DFT results

r2SCAN meta-GGA gives a (11-20) film of W2C (about 10 Å thick, with Nb for the outermost W) a work function Φ of 3.34 eV.
HSE06 hybrid DFT predicts that a substitutional Te impurity at the I site (next to 4 K and 2 Na) in ordered K0.6Na0.4I (Immm) (1 in 15) has a lattice parameter a of 4.881 Å, a b-axis lattice constant of 6.990 Å, a c-axis length of 24.11 Å, an average nearest-neighbor distance at the 6-coordinate dopant site of 3.495 Å and a volume change per atom of 0.299 %.
r2SCAN meta-GGA predicts that the (0001) Mn3Ga4 surface (R-3m) (6.5 Å film) (remark: doubtful) has a work function Φ of 4.79 eV.
HSE06 hybrid DFT predicts that the (010) Sr2FeO3 surface (Immm) (7.6 Å film) (remark: doubtful: the run may have ended in a false, metastable or unconverged electronic or spin state) has a near-Fermi-level density of states (DOS, window half-width ≈ 0.2 eV) of 0.192 states/eV per atom, a spin polarization near EF of 68.57 % and a largest atomic spin magnetic moment of 3.333 μB.
r2SCAN meta-GGA predicts that a neutral S antisite on the Ag site in AgCuPS4 (I-4) (35-atom cell, from the pure elements) has a formation energy of 1.56 eV.
r2SCAN+rVV10 predicts that a neutral vacancy on the Br sublattice in NaO2Br (P2_1/c) (32-atom cell, from the pure elements) has a formation energy of 1.29 eV.
r2SCAN+rVV10 predicts that a substitutional Br impurity at the O site (3-fold site) in orthorhombic CuGeO3 (1 in 18) (remark: not the ground state) has a cell spin magnetic moment of 5 μB and a largest atomic spin magnetic moment of 0.710 μB.
r2SCAN+rVV10 gives the (110) surface of Cs2KCrBr6 (Fm-3m) (7.9 Å film) (remark: doubtful: it includes the strain energy of another functional's geometry) an E_surf of 0.23 J m⁻².
PET-MAD-S 1.6 (machine-learned potential) predicts that a substitutional Sb impurity at the Si site in chalcopyrite ZnSiP2 (I-42d) (1 in 8) has a substitution energy E_sub of 1.78 eV.
r2SCAN meta-GGA predicts that the (111) Ti2Rh6B surface (Fm-3m) (9.0 Å film) has a near-Fermi-level density of states (DOS, window half-width ≈ 0.2 eV) of 0.938 states/eV per atom.
PET-OMAD-S (machine-learned potential) predicts that the (10-10) Y3RuIn3Ge2 surface (P-62m) (18.8 Å film) has an E_surf of 1.10 J m⁻².
r2SCAN meta-GGA gives chalcopyrite CuAlSe2 (I-42d) an elastic stiffness coefficient c33 of 101.1 GPa, an elastic stiffness coefficient c44 of 43.13 GPa, a Poisson's ratio from the Hill-averaged bulk and shear moduli of 0.309, a longitudinal sound velocity vl (polycrystalline) of 4.885 km/s, a speed of sound (shear waves, polycrystal) of 2.567 km/s and a Debye temperature (elastic) of 306.9 K.